Simulation summary

cubic Ir (space group Fm3̄m), freestanding (110) thin film (t = 1.09 nm), 8 atomic layers, with 9.5 O atoms/nm² adsorbed in an ordered layer on the top face, 300 K, current along [001] | RPBE on rescaled r2SCAN geometries (remark: not checked against measurements; for the clean film: a lower magnetic state may have been missed; for the clean film: functionals differ widely on its moments) | fraction of the adsorbate-free film's ballistic conductance along the same lattice direction: 0.753
hexagonal TaN (tantalum nitride) (space group P6̄m2), freestanding (0001) thin film (t = 0.72 nm), 5 atomic layers, both faces Ta-terminated, with 6.7 N atoms/nm² adsorbed in an ordered layer on the top face, 300 K, current along [11-20] | PBEsol on rescaled r2SCAN geometries (remark: not checked against measurements; for the clean film: functionals differ widely on its moments) | fraction of the adsorbate-free film's ballistic conductance along the same lattice direction: 0.885
cubic NiSi₂ (nickel silicide) (space group Fm3̄m), freestanding (111) thin film (t = 0.62 nm), 6 atomic layers, both faces Si-terminated and cut 0.78 Å above the next Ni layer, with 8 N atoms/nm² adsorbed in an ordered layer on the top face, 300 K, current along [10-1] | RPBE on rescaled r2SCAN geometries (remark: not checked against measurements; for the clean film: a slightly lower magnetic state may exist) | fraction of the adsorbate-free film's ballistic conductance along the same lattice direction: 0.618
orthorhombic NiSi (nickel silicide) (space group Pnma), freestanding (001) thin film (t = 0.84 nm), 12 atomic layers, both faces Si-terminated and cut 0.59 Å above the next Ni layer, with 5.9 O atoms/nm² adsorbed in an ordered layer on the top face, 300 K, current along [010] | RPBE on rescaled r2SCAN geometries (remark: not checked against measurements; for the clean film: a slightly lower magnetic state may exist) | fraction of the adsorbate-free film's ballistic conductance along the same lattice direction: 0.806
cubic intermetallic RuAl (space group Pm3̄m), freestanding (110) thin film (t = 2.95 nm), 14 atomic layers, with 7.9 H atoms/nm² adsorbed in an ordered layer on the top face, 300 K, current along [001] | PBEsol on rescaled r2SCAN geometries (remark: not checked against measurements; a slightly lower magnetic state may exist; for the clean film: functionals differ widely on its moments) | fraction of the adsorbate-free film's ballistic conductance along the same lattice direction: 0.961
cubic Rh (space group Fm3̄m), freestanding (111) thin film (t = 1.1 nm), 5 atomic layers, with 8 Cl atoms/nm² adsorbed in an ordered layer on the top face, 300 K, current along [10-1] | r2SCAN (remark: not checked against measurements; the adsorbed atoms are so close that they probably repel and overlap; for the clean film: magnetic here, unlike the bulk, perhaps spuriously; for the clean film: functionals differ widely on its moments) | fraction of the adsorbate-free film's ballistic conductance along the same lattice direction: 0.858
TiSi2 (space group Fddd), free-standing 1.07 nm thick (001) film, with a the shortest axis and c the longest, 5 atomic layers, with 5.1 H atoms/nm² adsorbed in an ordered layer on the top face, 300 K, current along [100] | RPBE on rescaled r2SCAN geometries (remark: not checked against measurements; for the clean film: functionals differ widely on its moments) | fraction of the adsorbate-free film's ballistic conductance along the same lattice direction: 0.900